DFT results

## Sb₂Te₃, Sb knock-on, tetradymite structure, bonded to 6 Te, 140-atom cell at 0 K, at r2SCAN+rVV10's lattice, kicked along [-0.38 -0.62 1 0.15], 31° from pointing at a bonded neighbour, on a line that passes 1.5 Å from the Te atom 2.6 Å ahead
r2SCAN molecular dynamics results
remark: not checked against measurements
TDE for any surviving defect: 7.24 eV

## BN, recoiling N atom, hexagonal BN structure, bonded to 3 B, 192-atom cell at 0 K, at r2SCAN+rVV10's lattice, kicked along [0.76 -1 0.24 -0.22], 24° from pointing at a bonded neighbour, on a line that passes 0.6 Å from the B atom 1.3 Å ahead
r2SCAN molecular dynamics results
remark: not checked against measurements
TDE for any surviving defect: 31.1 eV
minimum recoil energy to create a vacancy–interstitial pair of either the recoiling atom or another atom: 31.1 eV

## InP (F4̄3m), P knock-on, bonded to 4 In, 144-atom cell at 0 K, kicked along [-0.08 -1 -0.75], 33° from pointing at a bonded neighbour, on a line that passes 0.7 Å from the P atom 4.1 Å ahead
r2SCAN molecular dynamics results
remark: not checked against measurements; may depend on what counts as a vacant site
minimum recoil energy to create a vacancy–interstitial pair of either the recoiling atom or another atom: 16.4 eV